Calculations on the (100) surface of Cd5STe4 [Imm2] (9.0 Å film) with HISS yield an ionization potential of 6.20 eV. With PBEsol, we obtain for substitutional Bi on the Mo site (next to 5 S and 1 Te) in W₂Mo₂S₇Te [Pm] (1 in 4) (remark: doubtful: it includes the strain energy of another functional's geometry) a substitution energy of 6.07 eV. Calculations on CaPtZnAl₂ intermetallic [I4mm] with HSE06 yield a density of states within about 0.4 eV of the Fermi level of 0.422 states/eV per atom. Calculations on Nb₂VGe₆ (niobium vanadium germanide) [C222] with SG4 yield a formation energy of -0.46 eV/atom. Calculations on K₂Li₂PbO₄ (potassium lithium lead oxide) [C2/m] with LDA yield a calculated widest gap near the Fermi level of 1.631 eV and a calculated gap between filled and empty levels of 1.631 eV. With HSE06, we obtain for Pt₅SiBi [P4/mmm] (remark: doubtful: the average over energy may be far from the value at the Fermi level itself, and can even change the other way) a density of states within about 0.4 eV of the Fermi level of 0.368 states/eV per atom. Calculations on δ′-NbN with LDA (VWN) yield a density of states within about 0.4 eV of the Fermi level of 0.222 states/eV per atom. With SevenNet-0 (machine-learned potential), we obtain for Rb₂PdI₆ (rubidium palladium iodide) [I4/m] (remark: doubtful) a shear modulus (Hill average) of 2.09 GPa, a Young's modulus (Hill average) of 5.83 GPa, an elastic constant C11 of 12.25 GPa, an elastic constant C12 of 7.31 GPa, an elastic constant C13 of 8.15 GPa and an elastic constant C33 of 11.41 GPa.